Simulation summary

Within hybrid DFT (HSE06), CsAuO (I4/mmm, #139) is found to have a calculated Eg^dir of 2.51 eV.

LaB3O6 (C2/c, #15) was studied in hybrid DFT (HSE06), where its calculated Eg^dir equals 7.46 eV.

Within r²SCAN+U+rVV10, cubic Co3O4 is found to have a calculated Eg^dir of 2.47 eV.

BaZr(AsO4)2 (P-3m1, #164) was studied in DFT (r2SCAN), where its calculated Eg^dir equals 4.47 eV.